Computed values

| Compound | System | Method | Remark | Reactive adsorption energy from the gas (negative if exothermic) [eV] |
|---|---|---|---|---|
| (dimethylamino)silane on clean Ti(0001) | coverage 0.84 per nm², reacted: split into SiC2H6N (on Ti) and 3 × H (on Ti), 3 Si-H bonds opened | vdW-DF2 | the same calculation in r2SCAN+rVV10 missed its lab check | -3.90 |
| GeH4 on an otherwise clean Cu(111) surface | coverage 1.14 per nm², reacted: split into GeH3 (on Cu) and H (on Cu), 1 Ge-H bond opened | RPBE | the same calculation in r2SCAN+rVV10 missed its lab check; other products may be lower | -0.19 |
| hexafluoroacetylacetone (enol) adsorbed on fluorinated wurtzite ZnO(10-10), with 11.9 F per nm² | coverage 0.75 per nm², reacted: split into C5HO2F6 (on Zn) and H (on O), 1 O-H bond opened | r2SCAN+rVV10 | not checked against measurements; the surface is metastable, as it has a lower form; other products may be lower | -1.44 |
| HCOOH on amorphous HfO2 with 6.7 OH/nm² | coverage 0.84 per nm², reacted: split into CHO2 (on Hf) and H (on O), 1 O-H bond opened | RPBE-D3//r2SCAN+rVV10 | not checked against measurements; one small patch, and a learned potential made the glass; other products may be lower | -0.78 |
| ZnEt2/Ir(111) adsorption system with no coadsorbates | coverage 0.98 per nm², reacted: split into ZnC2H5 (on Ir) and C2H5 (on Ir), 1 Zn-C bond opened | vdW-DF2 | the same calculation in r2SCAN+rVV10 missed its lab check | -1.88 |
| Hf(NEtMe)4 adsorbed on β-Si3N4(0001) with 6.0 OH and 6.0 NH per nm² | coverage 0.67 per nm², reacted: HfC12H33N4 (with H from the surface, on O) | RPBE-D3//r2SCAN+rVV10 | not checked against measurements; the surface is metastable, as it has a lower form; other products may be lower | -1.83 |
| (dimethylamino)silane on clean Mo(110) | coverage 0.89 per nm², reacted: split into SiC2H6N (on Mo) and 3 × H (on Mo), 3 Si-H bonds opened | rev-vdW-DF2 | the same calculation in r2SCAN+rVV10 missed its lab check; other products may be lower | -3.67 |
| acetone adsorbed on α-cristobalite SiO2(101) with 2.4 OSiMe3 and 2.4 OH per nm² | coverage 0.61 per nm², reacted: C4H9O (with CH3 from the surface, on Si) | ωB97M-V//r2SCAN+rVV10 | not checked against measurements; one of several forms of this termination; other products may be lower | -1.87 |
| SiH2(NHtBu)2 adsorbed on bare CoSi2(111), ending in a Si-Co-Si trilayer | coverage 0.91 per nm², reacted: split into SiC8H21N2 (on Co and Si) and H (on Co and Si), 1 Si-H bond opened | vdW-DF2 | not checked against measurements; other products may be lower | -1.01 |
| CoCp(CO)2 adsorbed on bare Rh(111) | coverage 1.01 per nm², reacted: split into CoC6H5O (on Rh) and CO (on Rh), 1 Co-C bond opened | vdW-DF2 | the same calculation in r2SCAN+rVV10 missed its lab check; other products may be lower | -1.99 |
| ethyl thiol on an unpassivated cobalt (0001) surface | coverage 1.19 per nm², reacted: split into C2H5S (on Co) and H (on Co), 1 S-H bond opened | vdW-DF2 | the same calculation in r2SCAN+rVV10 missed its lab check; other products may be lower | -1.37 |
| AsH3 adsorbed on bare W(110) | coverage 0.88 per nm², reacted: split into As (on W) and 3 × H (on W), 3 As-H bonds opened | RPBE | the same calculation in r2SCAN+rVV10 missed its lab check; other products may be lower | -4.43 |
| HCl adsorbed on bare amorphous InGaZnO4 | coverage 0.86 per nm², reacted: split into Cl (on Zn) and H (on O), 1 Cl-H bond opened | ωB97M-V//r2SCAN+rVV10 | not checked against measurements; one small patch, and a learned potential made the glass; other products may be lower | -2.65 |
| hydroxylated monoclinic ZrO2(-111) (4.5 bridging OH per nm²) with adsorbed H2S | coverage 0.75 per nm², reacted: split into SH (on Zr) and H (on O), 1 S-H bond opened | r2SCAN+rVV10 | not checked against measurements; other products may be lower | -1.19 |
| SiI4 adsorbate on a bare silicon (100) substrate, p(2×2) buckled-dimer surface | coverage 0.85 per nm², reacted: split into SiI2 (on Si) and 2 × I (on Si), 2 I-Si bonds opened | ωB97M-V//r2SCAN+rVV10 | the same calculation in r2SCAN+rVV10 missed its lab check; other products may be lower | -4.28 |
| adsorbed HCOOH on a bare α-Al2O3 (0001) surface | coverage 0.73 per nm², reacted: split into CHO2 (on Al) and H (on O), 1 O-H bond opened | r2SCAN+rVV10 | other products may be lower | -2.42 |
| ZrCl4 on the clean TiN(111) surface, Ti-terminated | coverage 1.08 per nm², reacted: split into ZrCl2 (on Ti) and 2 × Cl (on Ti), 2 Zr-Cl bonds opened | vdW-DF2 | the same calculation in r2SCAN+rVV10 missed its lab check; other products may be lower | -4.50 |
| O3 adsorbate on a bare germanium (100) substrate, p(2×2) buckled-dimer surface | coverage 0.78 per nm², reacted: split into O (on Ge) and O2 (on Ge), 1 O-O bond opened | ωB97M-V//r2SCAN+rVV10 | the same calculation in r2SCAN+rVV10 missed its lab check; other products may be lower | -6.99 |
| AlHMe2 adsorbed on bare Ru(0001) | coverage 0.99 per nm², reacted: split into AlCH4 (on Ru) and CH3 (on Ru), 1 Al-C bond opened | r2SCAN+rVV10 | this method missed its lab check; counts from the monomer, though the vapour can be largely dimers; other products may be lower | -3.78 |
| C2H4 adsorbed on the chlorine-terminated Si0.5Ge0.5(100) surface with a (2×1) dimer reconstruction and a single Cl on each dimer atom | coverage 0.82 per nm², reacted: 1 of its C on 1 Ge, 1 of its C on 1 Si, inserted into a surface bond, and in the surface 1 Ge-Si bond opened | r2SCAN+rVV10 | not checked against measurements; one random arrangement of the alloy; other products may be lower | -0.75 |
| PCl3 on an initially clean (110) surface of NiAl | coverage 1.08 per nm², reacted: split into P (on Al and Ni) and 3 × Cl (on Al and Ni), 3 P-Cl bonds opened | vdW-DF2 | the same calculation in r2SCAN+rVV10 missed its lab check; other products may be lower | -3.02 |
| SiH2I2/β-Ga2O3(010) (clean surface) | coverage 0.73 per nm², reacted: split into SiH2 (on O) and 2 × I (on Ga), 2 I-Si bonds opened | HSE06-D3//r2SCAN+rVV10 | not checked against measurements; the surface is metastable, as it has a lower form; other products may be lower | -5.38 |
| SiMe2Cl2 adsorbed on bare RuAl(110) | coverage 1.00 per nm², reacted: split into SiC2H6 (on Ru) and 2 × Cl (on Al and Ru), 2 Si-Cl bonds opened | vdW-DF2 | the same calculation in r2SCAN+rVV10 missed its lab check; other products may be lower | -1.30 |
| AlMe2(OiPr) adsorbed on bare NiSi(010), in the setting Pnma, whose b is the shortest axis | coverage 0.44 per nm², reacted: split into AlC4H10O (on Ni and Si) and CH3 (on Si), 1 Al-C bond opened | r2SCAN+rVV10 | not checked against measurements; the thin slab distorts; counts from the monomer, though the vapour can be largely dimers; the surface is metastable, as it has a lower form; other products may be lower | -3.64 |
| clean C54-TiSi2(001) with adsorbed MoO2Cl2 | coverage 0.64 per nm², reacted: split into MoO2Cl (on Si and Ti) and Cl (on Ti), 1 Mo-Cl bond opened | r2SCAN+rVV10 | not checked against measurements; the thin slab distorts; the surface is metastable, as it has a lower form; other products may be lower | -5.64 |
| SiMe3Cl adsorbed on fluorinated bixbyite In2O3(111), with 3.4 bridging F per nm² | coverage 0.56 per nm², reacted: split into SiC3H9F (with F from the surface, unbound) and Cl (on In), 1 Si-Cl bond opened | HSE06-D3//r2SCAN+rVV10 | not checked against measurements; other products may be lower | -2.11 |
| HNMe2 adsorbed on hydroxylated anatase TiO2(001), with 4.7 terminal OH per nm² | coverage 0.78 per nm², reacted: C2H8N (with H from the surface, unbound) | HSE06-D3//r2SCAN+rVV10 | not checked against measurements; the real surface's reconstruction is left out; other products may be lower | -1.37 |
| SiCl4 adsorbed on bare zinc-blende ZnS(110) | coverage 0.82 per nm², reacted: split into SiCl3 (on S and Zn) and Cl (on Zn), 1 Si-Cl bond opened | r2SCAN+rVV10 | this method missed its lab check; other products may be lower | -0.68 |
| HF adsorption on clean Ia-3 Y2O3(111) | coverage 0.52 per nm², reacted: split into F (on Y) and H (on O), 1 F-H bond opened | r2SCAN+rVV10 | not checked against measurements | -3.07 |